LDA on r²SCAN+rVV10 geometries gives a freestanding Hf₀.₅Zr₀.₅O₂ membrane with (110) faces and 6 cation layers, derived from the tetragonal P42/nmc polymorph (Miller indices referred to a 3.6 × 3.6 × 5.2 Å cell, alternating Hf and Zr planes, 1 O replaced by NH per 26 Å² cell on each surface) (remark: not checked against measurements) a parent bulk phase energy with the monoclinic (P21/c) bulk set to zero of 84.7 meV per cation. HSE06 on r²SCAN+rVV10 geometries gives an isolated slab with 6 metal-atom layers built from bulk ferroelectric Pca21 HfO₂ in the (001) orientation (polar axis along c, uptake of 1 HCl per face per 26 Å² cell, face polarity as cut) (remark: not checked against measurements) a parent bulk phase energy with the monoclinic (P21/c) bulk set to zero of 72.4 meV per cation. r²SCAN on r²SCAN+rVV10 geometries gives a free-standing (111) film of 3 cation layers cut from non-polar orthorhombic (Pbcn) ZrO2 (indexed on a 5.0 × 5.6 × 5.2 Å cell, bare) (remark: not checked against measurements) a parent bulk phase energy with the monoclinic (P21/c) bulk set to zero of 125.9 meV per cation.